Simulation summary

r2SCAN ΔSCF on r2SCAN+rVV10 geometries predicts that a surface Zr atom (bonded to 6 O and H, and to C of the adsorbate; 1.3 Å below the adsorbate-free surface's top heavy atom) beside intact adsorbed ZnEt2 on OH-terminated m-ZrO<sub>2</sub>(-111) (4.5 bridging OH nm⁻²) (surface coverage 0.75 nm⁻²) (remark: its lab check passed, but had no case like this; its calibration, in a metal, may not carry over; a bond of the surface opens; less sure for a transition metal in a compound) has a Zr 3d5/2 core-level binding energy (CLBE, from the surface's pre-adsorption vacuum level, aligned to one measured peak) of 186.28 eV.